Computed values

Task: estimate the hybrid DFT (HSE06) result for TiRu6Al5 (Cmmm).
Answer: calculated band gap 0.00 eV

Q: What does hybrid DFT (HSE06) give for the (10-10) Zr8NO2 surface (P-3m1) (11.7 Å film)?
A: The calculated band gap is 0.00 eV.

Q: What does HSE06+D3(BJ) give for a two-dimensional (2D) nanosheet of elemental phosphorus (P-3m1) (1 layer)?
A: The calculated band gap is 2.79 eV.
In the lab, P (black phosphorus (phosphorene)) shows an optical gap of 1.75 eV (monolayer, photoluminescence peak, on SiO2/Si).

Task: estimate the vdW-DF3-opt2 result for a sheet of Hf2S3Se (P-3m1) (2 layers).
Answer: calculated band gap 0.83 eV

Task: estimate the N12-SX result for ordered AlAs0.5Sb0.5 (Amm2).
Answer: calculated band gap 0.00 eV

Task: estimate the HSEsol+SOC result for La2Rh2Au (P4/mbm).
Answer: calculated band gap 0.00 eV

Task: estimate the DFT (PBEsol) result for ordered Cs0.75Rb0.25AuO (Imm2).
Answer: calculated band gap 1.25 eV

Q: What does DFT (r2SCAN) give for the (010) CsVSSe2 surface (P-1) (6.6 Å film) (remark: doubtful: the gap is so narrow that the bands may be crossed or inverted)?
A: The calculated band gap is 0.11 eV.